1. amorphous InGaZnO4, O atom (bonded to 1 In, 1 Ga and 1 Zn at 1.82 to 2.17 Å), defect-free, quenched sample 3: HSE06 on r2SCAN geometries (remark: such values missed their lab check; a learned potential made the glass) ¹⁷O quadrupole coupling constant (C_Q) 4.71 MHz